crystal, case, theory, remark, result
cleavage of AlH(CH₃)₂* into Al(CH₃)₂* + H* on a RuAl(100) slab terminated by Al and pre-covered by 2.5 acac per nm², "1.61 nm² cell, acac: acetylacetonate", harmonic transition-state theory on r2SCAN+rVV10//rev-vdW-DF2, "the same calculation in rev-vdW-DF2 missed its lab check on clean surfaces' barriers; the barrier may be too high, as the path starts above the reactants' lowest state; the layer rearranges into a higher form than its reference, and a lower one may exist", "log10 of the forward rate constant in s⁻¹ (200 °C) -5.1; log10 of the forward rate constant in s⁻¹ (300 °C) -1.8; log10 of the forward rate constant in s⁻¹ (400 °C) 0.5; log10 of the backward rate constant in s⁻¹ (300 °C, per site at unit coverages) 0.8; log10 of the reaction probability per collision from the gas (300 °C, if the layer doesn't block it) -4.3"
the reaction Rh(C2H4)2* → Rh(C2H4)* + C2H4* on Al/Rh-terminated RhAl(110) precovered with 5.9 AlCl per nm², 1.01 nm² cell, harmonic transition-state theory on rev-vdW-DF2, "this method missed its lab check on clean surfaces' barriers; an adsorbed state may be short-lived; the barrier may be too high, as the path starts above the reactants' lowest state; the layer rearranges into a higher form than its reference, and a lower one may exist; the barrier may be too low, as DFT didn't follow the whole path", "log10 of the backward rate constant in s⁻¹ (300 °C, per site at unit coverages) -17.3"